r²SCAN+rVV10 gives a 2-atom Sn cluster on monolayer MoTe2 (lowest flat-lying form) a shortest Sn-Sn distance in the cluster of 2.80 Å, a shortest distance to a surface Te atom of 2.87 Å, an overall charge state of the cluster from Bader charge analysis of 0.16 e, a total Hirshfeld spin moment of the cluster of 0.0 Bohr magnetons and an E_adh, frozen free-cluster reference (positive = bound) of 1.42 eV.
r²SCAN+rVV10 predicts that Sn_2 cluster on an h-BN monolayer (energetically preferred flat adsorption geometry) has a shortest Sn-Sn distance in the cluster of 2.76 Å, a shortest distance to a surface N atom of 3.42 Å, an overall charge state of the cluster from Bader charge analysis of 0.05 e, a total Hirshfeld spin moment of the cluster of 1.8 Bohr magnetons and an E_adh, frozen free-cluster reference (positive = bound) of 0.39 eV.